Computed values

## α-cristobalite SiO2(101) with 4.9 single silanols per nm², band of the C-C stretch of CH3 bonded to C (mixed with the wag of CH2 bonded to C and Si; one mode per cell) at the reacting site after the step O-H* + Si(nPr)Cl3 → O-Si(nPr)Cl2* + HCl, 1.6 nm² cell
rev-vdW-DF2 results
remark: such values missed their lab check in r2SCAN+rVV10; the product may have lower forms
harmonic wavenumber: 1022 cm-1

## H/Si(001)-(2×1) (fully covered apart from the reacting sites), band of the bend of H bonded to Ge and Si (the higher in wavenumber of 2 such; one mode per cell) at the reacting site after the step Cl* + H* → HCl(g) (with both atoms from the first of two neighbouring top atoms that aren't dimerised (SiH-Cl and GeH-H); each site atom also has an outer H), 2.4 nm² cell
rev-vdW-DF2 results
remark: the product may have lower forms
harmonic wavenumber: 695 cm-1

## amorphous Si3N4 with 4.3 F and 4.3 NH per nm², band of the antisymmetric Si-N stretch of NH bonded to two Si (mixed with the bend of NH bonded to two Si; one mode per cell), 1.2 nm² cell
rev-vdW-DF2 results
remark: such values missed their lab check in r2SCAN+rVV10; one small patch, and a learned potential made the glass
harmonic wavenumber: 934 cm-1

## hydroxylated m-HfO₂(1̄11) surface (OH coverage: 2.3 nm⁻² terminal, 2.3 nm⁻² bridging), gain peak (mostly the O-H stretch of hydrogen-bonded OH bonded to two Hf; the lower in wavenumber of 2 such) in the infrared difference spectrum (after less before, reacting groups only, field normal to the surface, 20 cm-1 line width) of the step O-H* + MoO2Cl2 → O-MoO2Cl* + HCl, 1.3 nm² cell
r2SCAN+rVV10 results
remark: such values missed their lab check in r2SCAN+rVV10; the product may have lower forms
harmonic wavenumber: 3248 cm-1